Computed values

Formula; Functional; Remark; Gibbs energy of reaction at 200 °C and 1 bar [kJ/mol]; Gibbs energy of reaction at 300 °C and 1 bar [kJ/mol]; Gibbs energy of reaction at 400 °C and 1 bar [kJ/mol]
oxidative addition IrCl(CO)2(g) + H2(g) → IrH2Cl(CO)2(g); ωB97M-V//ωB97X-D3(BJ); this method missed its lab check on transition metals' reaction enthalpies; -26.3; -13.7; -1.2